| Formula | Case | Functional | Remark | Result |
|---|---|---|---|---|
| amorphous SiO2 with 4.1 OH per nm² | reaction O-H* + AlHMe2 → O-AlHMe* + CH4 (AlHMe2 = hydridodimethylaluminium), 1.45 nm² cell, gas at 10 Pa | transition-state theory on r2SCAN+rVV10 | this method missed its lab check on sticking probabilities; one patch of a glass that a learned potential made; the slab has a lower form | activation energy for reaction out of the adsorbed state from the Arrhenius equation at 250 °C 0.24 eV; log₁₀ of the Arrhenius prefactor for the surface reaction starting from the adsorbed state, in s⁻¹, at 250 °C 12.4; lg(k/s⁻¹) for the reaction starting from the adsorbed state, 250 °C 10.1; log10 of the reverse rate constant in s⁻¹ at 250 °C 1.4; base-10 logarithm of the reactive sticking coefficient, 250 °C 0.0 |
| aminated m-HfO<sub>2</sub>(001) with 3.8 bridging NH<sub>2</sub>/nm² and 3.8 bridging OH/nm² | reaction O-H* + Hf(NMe2)4 → O-Hf(NMe2)3* + HNMe2 (Hf(NMe2)4 = tetrakis(dimethylamido)hafnium), 1.06 nm² cell, gas at 10 Pa | transition-state theory on optB88-vdW//r2SCAN+rVV10 | r2SCAN+rVV10 missed its lab check on sticking probabilities; a lower path may exist; crowded by its periodic images; the slab has a lower form | activation energy for reaction out of the adsorbed state from the Arrhenius equation at 250 °C 0.15 eV; lg(k/s⁻¹) for the reaction starting from the adsorbed state, 250 °C 12.6; log10 of the reverse rate constant in s⁻¹ at 250 °C 11.1; base-10 logarithm of the reactive sticking coefficient, 250 °C -0.1 |
| TiN(100) (clean surface) | reaction MoCl5 → MoCl4* + Cl* at a full inhibitor layer of iodoethane (bound by EtI → C2H5* + I*; 1.7 per nm²), less one molecule per cell,, 1.78 nm² cell, gas at 10 Pa | transition-state theory on optB88-vdW//r2SCAN+rVV10 | not checked against measurements; an unconfirmed saddle; its electronic state is in doubt; the inhibitors move aside, over an unknown barrier; with estimated vibrations | activation energy for reaction out of the adsorbed state from the Arrhenius equation at 400 °C 1.02 eV; lg(k/s⁻¹) for the reaction starting from the adsorbed state, 400 °C 5.5; log10 of the reverse rate constant in s⁻¹ at 400 °C 3.8; lg(r<sub>f</sub> / s⁻¹) per site, reverse reaction excluded, T = 400 °C 4.1 |